Computed values

| Compound | System | Method | Remark | Result |
|---|---|---|---|---|
| (101)-oriented α-cristobalite SiO2 with 4.9 single surface silanol groups per square nanometer | etch step (*CH2)(*O)2SiF + CH3F(g) → (*CH2)(*O)SiF2 + *OCH3 (CH3F breaking the Si-O back bond; CH2 in place of one of the site's O neighbours), supercell cross-section 1.63 nm² | rev-vdW-DF2//r²SCAN+rVV10 | not checked against measurements | adsorption energy before reaction (negative if bound) -0.40 eV; reaction energy (from the separated reactants to the product) 0.93 eV; reaction energy (from the separated reactants to the product, at the best site found) 0.39 eV |
| β-phase Si3N4(0001) at coverages of 6.0 NH2 nm⁻² and 6.0 NH nm⁻² | reaction N-H* + Si3H8 → N-SiH2(SiH3)* + SiH4 (first ligand exchange), slab area 1.50 nm² per cell | RPBE//r²SCAN+rVV10 | not checked against measurements | adsorption energy before reaction (negative if bound) 0.44 eV; reaction energy (from the separated reactants to the separated products) -0.08 eV; reaction energy (from the separated reactants to the separated products, at the best site found) -0.20 eV; reaction energy (from the separated reactants to the adsorbed products, before desorption) 0.22 eV; desorption energy of the gaseous product -0.29 eV |
| amorphous Al2O3 with an areal OH density of 7.2 groups/nm² | reaction O-H* + InMe3 → O-InMe2* + CH4 (first ligand exchange), periodic surface cell, 1.11 nm² | RPBE//r²SCAN+rVV10 | not checked against measurements; one patch of a glass that a learned potential made | adsorption energy before reaction (negative if bound) -0.15 eV; reaction energy (from the separated reactants to the separated products) -1.25 eV; reaction energy (from the separated reactants to the adsorbed products, before desorption) -1.17 eV; desorption energy of the gaseous product -0.08 eV |
| silicon (100) surface in the 2×1 reconstruction with one fluorine atom at each end of every dimer | etch step (*Si)2(*SiF)CF + HF(g) → (*Si)2CHF + *SiF2 (HF breaking the C-Si dimer bond; C in place of the reacting Si atom), supercell cross-section 1.18 nm² | r²SCAN+rVV10 | not checked against measurements | adsorption energy before reaction (negative if bound) -0.43 eV |
| otherwise H-passivated Ge(001)-2×1 surface | reaction GeH3Cl(g) → GeH3* + Cl* (dissociative adsorption) at the two atoms of one dimer (bare Ge and bare Ge), periodic surface cell, 2.56 nm² | r²SCAN+rVV10 | not checked against measurements | adsorption energy before reaction (negative if bound) -0.64 eV; reaction energy (from the separated reactants to the product) -2.03 eV |
| monoclinic HfO2(-111), bare | reaction AlMe2(OiPr) → AlMe(OiPr)* + Me* (dissociative adsorption), slab area 1.31 nm² per cell | rev-vdW-DF2//r²SCAN+rVV10 | not checked against measurements | adsorption energy before reaction (negative if bound) -3.05 eV; reaction energy (from the separated reactants to the product) -2.67 eV |
| bare cubic TaN(100), distorted | reaction MoO2Cl2 → MoO2Cl* + Cl* (dissociative adsorption), 1.54 nm² cell | RPBE//r²SCAN+rVV10 | not checked against measurements; its electronic state is in doubt; other bonds change too; the ideal slab's distortion is peculiar to this cell | adsorption energy before reaction (negative if bound) -4.03 eV; reaction energy (from the separated reactants to the product) -3.06 eV |
| 4H-SiC(000-1), with one H on each top C atom | etch step (*Si)3CH + Br(g) → (*Si)3C• + HBr(g) (Br• taking H), 0.98 nm² cell | rev-vdW-DF2//r²SCAN+rVV10 | not checked against measurements; on the hexagonally stacked one of this polytype's two terraces; the gas has taken charge in one state, which semilocal DFT tends to put too low; without the halogen atom's spin-orbit coupling | adsorption energy before reaction (negative if bound) -1.08 eV |